Relaxed structures from a DFT study of amorphous Ru48Mo12N40; melt-quenched

They can include metastable forms, forms that only their symmetry keeps from distorting, and reference structures, such as a clean host or a free molecule. Many lattices were held, and may come from another functional. Learned potentials proposed many of the starting structures, and made any amorphous part.

A cell of the glass (17 Mo, 56 N and 67 Ru atoms), relaxed in PBEsol with its volume free:
140
Lattice="11.8586 0 0 0 11.8586 0 0 0 11.8586" pbc="T T T"
Ru 7.992 0.271 0.198
N 6.004 11.657 0.19
Ru 7.795 2.906 0.271
N 9.018 7.976 0.295
Ru 2.6 11.177 0.595
Ru 1.018 1.703 0.715
N 2.565 5.268 0.786
Ru 2.405 7.194 0.881
Ru 4.997 7.585 0.924
Ru 0.032 11.306 0.881
N 9.801 11.466 0.858
Ru 10.255 1.498 1.033
Ru 3.63 2.161 0.999
N 8.517 4.781 1.024
Ru 0.159 8.705 1.009
Ru 5.452 4.077 1.236
N 11.48 4.925 1.257
Ru 5.954 10.069 1.334
Ru 7.157 6.132 1.508
Ru 6.005 1.244 1.604
N 4.048 10.441 1.668
Ru 9.851 6.052 1.857
N 5.108 5.885 1.97
Ru 8.589 8.501 2.104
N 7.706 0.441 2.198
N 1.414 8.043 2.349
N 10.539 9.104 2.301
N 9.755 2.635 2.488
Ru 11.571 3.422 2.479
Ru 0.462 6.308 2.525
Mo 3.213 5.01 2.629
Mo 3.153 8.955 2.769
N 7.051 9.518 2.823
Ru 10.221 11.081 2.776
Ru 2.1 2.356 2.916
Mo 8.314 4.009 2.933
Ru 3.834 0.021 3.001
N 8.379 0.004 3.114
N 1.458 4.191 3.122
Ru 5.964 7.975 3.236
Mo 0.828 0.123 3.316
N 5.397 1.01 3.423
Ru 4.683 2.834 3.427
N 2.19 10.621 3.465
Ru 5.971 5.204 3.645
Mo 10.636 7.891 3.881
Ru 8.245 6.499 4.045
N 10.894 0.406 4.225
N 7.726 2.625 4.349
N 3.024 6.054 4.305
Ru 8.077 10.292 4.285
Mo 9.691 2.187 4.486
Ru 10.534 5.092 4.486
N 0.15 6.487 4.509
N 1.709 1.538 4.653
N 11.758 9.187 4.753
Ru 0.936 3.422 4.92
Ru 3.58 7.868 4.901
Ru 6.261 1.438 5.089
Ru 1.64 9.819 5.182
N 9.311 7.694 5.29
Ru 5.639 9.692 5.269
N 6.923 11.451 5.434
N 4.543 2.68 5.486
N 10.963 3.266 5.527
Ru 4.028 4.716 5.461
Mo 10.894 10.717 5.496
Mo 5.82 6.982 5.55
Ru 7.904 4.131 5.707
N 6.015 4.834 5.74
Ru 3.324 1.143 5.793
Mo 1.698 6.128 5.821
Ru 7.747 8.446 6.05
N 9.155 1.034 6.088
N 2.745 11.156 6.115
N 2.056 8.11 6.228
N 2.292 4.201 6.291
Ru 9.147 6.201 6.513
N 11.652 0.257 6.826
Ru 8.372 11.217 6.818
Ru 5.785 3.177 7.029
Ru 11.572 4.465 6.954
N 4.933 9.98 7.013
Ru 5.614 11.817 7.047
Ru 10.646 1.967 7.151
N 10.034 10.148 7.22
Ru 8.079 2.064 7.276
Mo 3.027 9.473 7.305
Ru 1.731 2.695 7.451
Ru 4.055 6.394 7.517
Mo 1.55 11.766 7.519
Ru 6.519 5.528 7.587
N 7.687 9.266 7.798
N 9.613 7.293 8.049
Ru 5.828 8.277 7.989
Ru 9.31 4.223 8.171
Ru 4.105 1.576 8.269
Ru 1.877 5.069 8.287
Ru 10.56 11.615 8.483
N 3.818 8.022 8.592
Ru 11.149 6.213 8.656
N 2.18 1.262 8.777
Ru 4.514 4.357 8.844
N 1.964 10.298 8.852
Ru 6.532 1.233 9.002
Mo 9.577 9.106 8.953
N 10.943 1.672 9.129
Mo 6.948 10.541 9.151
Ru 8.275 6.52 9.28
Ru 11.623 3.506 9.416
N 11.459 8.147 9.388
Ru 7.138 3.748 9.483
N 6.495 7.346 9.629
N 5.222 10.058 9.828
Mo 9.118 1.722 9.872
N 8.79 4.772 9.945
Mo 0.405 9.749 9.962
N 7.855 0.223 10.094
N 2.217 5.566 10.128
Ru 3.362 9.617 10.125
Mo 3.618 6.906 10.229
N 10.546 10.652 10.155
N 8.138 9.44 10.334
Mo 2.46 2.232 10.446
N 11.422 5.805 10.526
Ru 4.821 11.811 10.546
Ru 5.249 2.501 10.714
Ru 5.895 5.872 10.829
Ru 10.492 7.402 11.047
N 0.711 2.891 11.079
Ru 3.555 4.392 11.234
N 6.384 3.976 11.349
Ru 10.066 4.666 11.406
Ru 7.188 8.009 11.39
N 3.348 0.782 11.459
N 9.693 2.732 11.523
Ru 0.941 4.841 11.508
N 3.636 8.345 11.615
Ru 9.511 9.852 11.655
N 1.183 10.015 11.746

A cell of the glass (17 Mo, 56 N and 67 Ru atoms), relaxed in PBEsol with its volume free:
140
Lattice="11.849 0 0 0 11.849 0 0 0 11.849" pbc="T T T"
N 9.875 11.816 0.117
Ru 1.614 8.213 0.28
Ru 5.074 11.494 0.347
N 0.985 2.033 0.522
Ru 11.281 3.407 0.454
N 8.008 6.817 0.569
N 9.349 3.559 0.8
Ru 2.68 5.829 0.783
Ru 10.97 7.896 0.82
N 5.159 1.508 0.886
Ru 9.545 5.526 0.928
Mo 4.162 7.948 0.908
Ru 11.475 0.67 0.986
N 5.042 6.121 1.115
N 9.384 8.973 1.1
Ru 6.435 9.412 1.249
N 6.977 11.26 1.264
Mo 8.858 10.86 1.405
Ru 2.803 10.649 1.463
N 6.624 3.521 1.582
Mo 7.065 1.407 1.697
Mo 6.919 5.588 1.741
N 0.88 11.228 1.739
N 2.76 4.215 1.835
Ru 4.697 4.157 1.755
Ru 0.274 5.671 1.979
Mo 1.373 2.968 2.221
Ru 8.448 7.709 2.344
N 0.09 8.747 2.34
N 11.527 3.925 2.423
Ru 8.452 3.514 2.489
N 5.307 8.401 2.479
Mo 4.559 1.166 2.741
Ru 1.958 8.075 2.743
Ru 9.595 0.905 3.089
Ru 1.703 0.506 3.208
Mo 11.596 10.446 3.249
N 3.41 11.401 3.203
N 9.616 10.776 3.291
N 4.617 3.112 3.423
N 1.078 6.542 3.514
N 6.283 1.038 3.617
Mo 4.658 9.903 3.604
Ru 11.093 7.503 3.676
Ru 10.401 4.793 3.816
Ru 6.02 7.201 3.836
N 9.645 2.757 3.857
N 4.292 6.3 3.919
N 9.156 7.344 4.128
N 1.295 2.245 4.171
Ru 5.375 4.739 4.24
Ru 7.935 5.581 4.192
N 3.063 8.902 4.244
Ru 7.737 2.019 4.469
Ru 3.175 2.527 4.538
Ru 9.295 9.265 4.539
N 0.938 10.794 4.8
N 5.944 10.378 4.916
N 7.313 3.857 4.975
N 11.427 4.252 5.416
Mo 0.592 6.026 5.396
Mo 3.856 7.477 5.437
Ru 1.44 8.911 5.363
Ru 6.083 0.351 5.488
Ru 8.884 11.776 5.454
Mo 10.256 2.424 5.729
Ru 6.741 8.801 5.735
Mo 1.408 0.661 5.82
Ru 1.302 3.475 5.858
Ru 9.693 6.726 5.917
N 2.507 6.061 5.959
N 8.329 9.941 6.138
Ru 11.264 10.566 6.091
Ru 3.618 4.52 6.157
N 11.236 0.739 6.335
Ru 6.373 6.146 6.334
Ru 6.007 3.459 6.501
Ru 8.523 4.358 6.517
Ru 3.956 1.351 6.696
N 7.985 7.44 6.723
N 5.34 7.844 6.696
N 2.551 8.682 6.886
N 2.744 11.606 6.87
Ru 7.992 1.835 7.069
N 5.303 11.82 7.229
Ru 11.087 4.559 7.346
N 11.379 9.174 7.461
Mo 9.379 9.003 7.616
Mo 7.415 11.125 7.597
Ru 0.185 2.063 7.699
Ru 11.692 7.278 7.743
Ru 1.858 5.595 7.833
Ru 9.946 0.229 7.884
N 4.639 2.919 7.865
Ru 2.544 3.127 8.131
Ru 3.939 7.774 8.092
Ru 2.619 10.067 8.231
Ru 8.517 6.39 8.278
Ru 4.845 4.97 8.377
N 10.374 6.026 8.467
Ru 2.072 0.649 8.563
Ru 9.732 2.84 8.612
Ru 7.369 3.945 8.701
N 6.703 9.73 8.825
Mo 5.059 10.803 8.876
N 8.419 0.165 9.128
Ru 4.425 1.604 9.291
N 0.947 6.576 9.266
N 5.093 6.693 9.258
N 1.155 10.954 9.335
Mo 11.419 9.731 9.417
N 2.81 8.611 9.513
N 9.359 9.151 9.631
Ru 7.025 1.354 9.68
Ru 0.353 3.532 9.75
N 7.707 7.186 9.881
Mo 6.055 8.274 9.928
Ru 11.562 0.8 10.003
N 6.028 4.462 10.08
Ru 10.114 5.133 10.154
N 5.466 0.231 10.324
Ru 2.814 4.272 10.287
Ru 2.616 6.898 10.29
Ru 9.445 10.995 10.313
N 10.617 2.454 10.426
N 3.938 2.763 10.813
Ru 8.596 3.09 10.818
Ru 7.496 5.491 10.949
Ru 3.465 9.86 10.874
Ru 2.314 1.645 10.986
Ru 0.56 5.767 11.124
Ru 4.811 5.765 11.057
Ru 8.489 8.51 11.234
N 10.595 6.566 11.31
N 0.063 9.078 11.282
Ru 1.057 10.848 11.305
Ru 5.918 3.033 11.52
N 5.273 9.111 11.518
N 7.492 1.695 11.554
N 3.106 11.712 11.639

A cell of the glass (17 Mo, 56 N and 67 Ru atoms), relaxed in PBEsol with its volume free:
140
Lattice="11.8437 0 0 0 11.8437 0 0 0 11.8437" pbc="T T T"
N 9.87 0.065 0.172
Ru 5.03 11.521 0.27
N 1.047 2.069 0.505
Ru 11.283 3.445 0.475
N 8.013 6.848 0.576
Ru 1.695 8.309 0.7
N 5.129 1.529 0.834
N 9.336 3.549 0.801
Ru 2.685 5.857 0.847
Ru 10.974 7.861 0.849
Mo 4.223 7.995 0.861
Ru 11.493 0.741 0.988
Ru 9.514 5.515 0.951
N 5.024 6.148 1.097
Ru 6.499 9.484 1.077
N 9.418 8.955 1.163
Ru 2.754 10.656 1.381
Mo 8.917 10.855 1.434
N 7.035 11.263 1.418
N 6.587 3.568 1.544
Mo 7.015 1.378 1.643
Ru 4.663 4.177 1.737
Mo 6.892 5.618 1.741
N 0.816 11.192 1.685
N 2.727 4.174 1.753
Ru 0.229 5.566 1.917
Mo 1.348 2.934 2.257
N 0.366 8.655 2.261
Ru 8.391 7.701 2.37
N 5.454 8.502 2.401
Ru 8.39 3.504 2.47
N 11.492 3.845 2.484
Mo 4.549 1.225 2.71
Ru 9.637 0.884 3.114
Ru 2.53 7.514 3.055
N 3.414 11.419 3.104
Ru 1.672 0.436 3.186
Mo 11.664 10.301 3.229
N 9.71 10.751 3.275
N 4.563 3.188 3.42
N 1.141 6.26 3.47
N 6.207 1.091 3.648
Mo 4.656 9.902 3.574
Ru 11.287 7.522 3.656
N 9.592 2.752 3.834
Ru 10.309 4.772 3.796
N 4.122 6.54 3.797
Ru 5.999 7.267 3.809
N 9.337 7.407 4.03
N 1.262 2.154 4.202
Ru 5.155 4.896 4.22
Ru 7.829 5.518 4.203
N 3.149 8.94 4.336
Ru 7.716 1.979 4.442
Ru 3.129 2.55 4.505
Ru 9.375 9.273 4.533
N 0.946 10.74 4.781
N 5.917 10.412 4.908
N 7.301 3.813 4.997
Ru 1.425 8.862 5.332
N 11.423 4.265 5.378
Mo 0.658 5.989 5.397
Ru 8.91 11.788 5.493
Ru 6.053 0.386 5.557
Mo 3.86 7.462 5.613
Mo 10.215 2.482 5.709
Ru 6.754 8.831 5.717
Mo 1.31 0.647 5.79
Ru 9.681 6.621 5.79
Ru 1.279 3.44 5.874
N 2.517 6.044 6.118
N 8.353 9.946 6.107
Ru 11.253 10.542 6.1
N 11.109 0.717 6.313
Ru 3.597 4.463 6.25
Ru 6.372 6.214 6.327
Ru 5.977 3.516 6.461
Ru 8.496 4.342 6.519
N 8.049 7.434 6.636
Ru 3.837 1.326 6.653
N 5.405 7.909 6.789
N 2.701 8.716 6.792
N 2.664 11.573 6.828
Ru 7.962 1.816 7.051
N 5.195 0.005 7.27
Ru 11.057 4.545 7.313
N 11.408 9.096 7.388
Mo 9.406 8.999 7.576
Mo 7.435 11.088 7.62
Ru 0.089 2.057 7.666
Ru 11.671 7.194 7.732
N 4.532 3.045 7.801
Ru 9.887 0.206 7.925
Ru 1.845 5.522 7.971
Ru 2.421 3.018 8.2
Ru 8.5 6.429 8.24
Ru 3.991 7.824 8.232
Ru 2.519 10.016 8.166
Ru 4.898 5.036 8.36
Ru 1.99 0.578 8.514
N 10.342 5.989 8.468
Ru 9.664 2.825 8.622
Ru 7.317 3.936 8.697
N 6.693 9.693 8.779
Mo 5.003 10.743 8.848
Ru 4.422 1.588 9.165
N 0.915 6.596 9.321
N 5.159 6.717 9.305
N 0.825 11.047 9.296
N 8.408 11.841 9.252
Mo 11.533 9.421 9.409
N 2.685 8.629 9.52
Ru 7.063 1.336 9.624
N 9.529 9.198 9.639
Ru 0.356 3.578 9.717
N 7.828 7.223 9.903
Mo 6.154 8.275 9.947
Ru 11.623 0.956 10.019
N 6.032 4.502 10.091
N 5.467 0.232 10.235
Ru 10.077 5.139 10.152
Ru 2.792 4.326 10.282
Ru 2.556 6.968 10.393
Ru 9.713 11.043 10.357
N 10.573 2.55 10.467
N 3.968 2.785 10.67
Ru 8.558 3.102 10.818
Ru 2.321 1.674 10.889
Ru 7.505 5.538 10.944
Ru 3.325 9.896 10.859
Ru 4.79 5.774 11.049
Ru 0.531 5.737 11.15
Ru 8.602 8.543 11.244
N 10.558 6.55 11.332
Ru 0.88 10.813 11.257
N 0.18 8.953 11.371
N 5.222 9.22 11.412
N 7.459 1.694 11.52
Ru 5.889 3.029 11.481
N 3.132 11.78 11.625

A cell of the glass (17 Mo, 56 N and 67 Ru atoms), relaxed in PBEsol with its volume free:
140
Lattice="11.8183 0 0 0 11.8183 0 0 0 11.8183" pbc="T T T"
Ru 11.263 7.713 0.134
N 1.706 0.261 0.279
Ru 7.758 11.362 0.445
Ru 4.416 3.202 0.509
Ru 9.024 3.505 0.639
N 4.912 5.082 0.561
Ru 4.247 0.321 0.793
Ru 2.163 2.142 0.751
Mo 7.076 7.722 0.768
Ru 10.991 10.205 0.761
N 5.608 1.714 0.912
N 2.577 6.718 0.928
Ru 9.776 1.109 1.017
Ru 11.048 5.216 1.01
N 6.957 9.617 1.129
Ru 1.917 4.896 1.224
Ru 6.584 4.574 1.301
Ru 1.972 10.336 1.368
N 9.412 11.006 1.433
N 3.986 10.306 1.591
Ru 0.331 0.668 1.78
N 7.865 6.093 1.76
N 5.549 7.349 1.787
Mo 7.256 2.097 1.992
N 11.388 6.939 1.957
N 0.358 9.503 2.142
Ru 4.16 6.032 2.153
Mo 1.377 7.71 2.253
Ru 9.507 7.054 2.375
Mo 5.907 10.714 2.371
N 10.309 3.949 2.54
Ru 0.51 3.329 2.799
Ru 3.156 3.369 2.815
Ru 8.509 11.702 3.019
N 6.633 0.533 3.139
Ru 8.466 4.673 3.109
Ru 6.63 6.571 3.316
Ru 3.349 11.248 3.285
N 11.489 1.446 3.415
N 2.97 7.205 3.465
Ru 9.663 2.262 3.595
N 4.756 2.516 3.607
Ru 0.808 10.607 3.69
N 7.623 2.9 3.843
Ru 1.979 5.471 3.814
Mo 5.944 4.047 3.908
N 10.011 8.157 3.901
Ru 1.595 1.393 4.039
Ru 10.697 4.569 4.425
N 9.417 10.844 4.441
Ru 11.565 7.11 4.52
N 5.684 7.841 4.539
Ru 2.598 8.94 4.526
Ru 5.29 9.695 4.498
Ru 5.332 0.739 4.599
N 7.619 5.451 4.785
Ru 4.262 6.488 4.81
N 3.268 0.777 4.868
Mo 10.914 0.303 5.026
Ru 8.905 6.922 5.036
N 0.581 5.239 5.128
Ru 10.618 9.51 5.153
Mo 3.716 2.921 5.371
N 4.833 4.703 5.401
N 1.321 7.76 5.525
N 6.302 10.999 5.468
N 9.189 1.629 5.623
Mo 0.889 3.298 5.718
Ru 8.15 11.709 5.705
Ru 7.258 2.475 5.773
Ru 3.507 10.954 5.825
N 7.737 7.912 6.129
N 5.408 2.021 6.203
N 9.869 4.42 6.206
Ru 1.025 10.533 6.336
N 2.508 4.176 6.368
Mo 1.82 6.107 6.604
Mo 5.867 7.662 6.611
Ru 8.009 4.836 6.659
N 3.74 6.902 6.727
N 11.759 0.229 6.839
Ru 0.063 8.152 7.017
Ru 2.63 8.588 7.141
N 11.552 2.6 7.173
Ru 5.48 4.047 7.155
N 6.395 5.834 7.223
Ru 9.528 2.743 7.292
Ru 5.629 10.693 7.328
N 7.127 0.221 7.408
Ru 9.023 8.464 7.383
Mo 10.401 5.927 7.462
Mo 10.286 10.933 7.695
Ru 2.975 3.262 8.007
Ru 5.795 1.501 8.057
N 0.459 5.69 8.135
N 5.363 8.899 8.055
Ru 3.165 11.304 8.135
N 9.461 0.88 8.301
Mo 0.833 1.262 8.287
Ru 3.974 5.897 8.419
N 2.784 1.366 8.452
N 9.056 6.843 8.55
Ru 0.113 3.821 8.64
Ru 7.494 3.527 8.83
N 8.833 9.772 8.897
Ru 7.165 6.349 9.029
Ru 1.27 9.722 8.999
Ru 1.604 7.117 9.05
Mo 7.882 11.592 9.126
Ru 3.941 8.961 9.348
Ru 6.871 9.111 9.275
N 11.522 10.939 9.354
Ru 10.631 9.166 9.573
Ru 4.929 3.819 9.701
N 2.546 5.56 9.736
N 11.453 1.778 9.825
N 5.438 5.717 9.794
Ru 9.867 4.691 9.856
Ru 5.037 11.567 9.931
N 5.385 1.767 9.985
Mo 9.453 1.968 10.033
N 0.525 8.197 10.273
Ru 3.415 1.651 10.389
Ru 2.074 3.826 10.474
N 8.375 3.651 10.594
Ru 9.13 7.259 10.562
N 7.173 7.578 10.599
N 6.675 10.617 10.633
Ru 2.65 11.013 10.732
N 7.96 0.89 10.799
Ru 0.11 0.235 10.943
Mo 3.903 6.156 11.041
N 10.429 5.956 11.109
Ru 6.746 2.548 11.237
N 4.132 8.179 11.174
Ru 2.125 8.203 11.412
N 9.912 9.005 11.394
Ru 11.533 2.812 11.509
N 0.681 4.434 11.687
Mo 5.154 9.782 11.73
